Computed values

Calculations on Pd on the Rh site (PdRh) in tetragonal Y4Rh (I-42d) (1 in every 6 substituted) with WC yield a density of states within about 0.4 eV of the Fermi energy of 1.239 states/eV per atom, a total spin moment per cell of 0.025 Bohr magnetons and a maximum local spin moment of 0.002 Bohr magnetons.
Calculations on Ta substituting for Mo in MgMo2Si2 (P4/mbm) (1 in 12) with HISS yield a density of states within about 0.4 eV of the Fermi energy of 0.125 states/eV per atom.
Calculations on Cr substituting for Ti (6-fold site) in Ti4Cu2O (Fd-3m) (1 in 16) with PBEsol yield a density of states within about 0.4 eV of the Fermi energy of 0.912 states/eV per atom, a spin polarization ratio near the Fermi energy of -2.59 %, a total spin moment per cell of 1.254 Bohr magnetons and a maximum local spin moment of 0.466 Bohr magnetons.
With BEEF-vdW, we obtain for Ga on the B site (GaB) in monoclinic Ca3IrNi6B2 (C2/m) (1 in every 6 substituted) a density of states within about 0.4 eV of the Fermi energy of 0.559 states/eV per atom.
Calculations on orthorhombic Ti2Al3Pt3 (Pmmn) with BEEF-vdW yield a density of states within about 0.4 eV of the Fermi energy of 0.698 states/eV per atom.
With r2SCAN, we obtain for Sc on the Y site (ScY) in trigonal Y2Cu6Al (P-3m1) (1 in every 6 substituted) a density of states within about 0.4 eV of the Fermi energy of 0.469 states/eV per atom.
Calculations on Mg substituting for Mo (10-fold site) in MoAl4 (Cm) (1 in 6) with HSEsol yield a density of states within about 0.4 eV of the Fermi energy of 0.203 states/eV per atom.
With r2SCAN, we obtain for Pt4Ni3 (R3) a density of states within about 0.4 eV of the Fermi energy of 1.019 states/eV per atom, a spin polarization ratio near the Fermi energy of -52.06 % and a maximum local spin moment of 0.989 Bohr magnetons.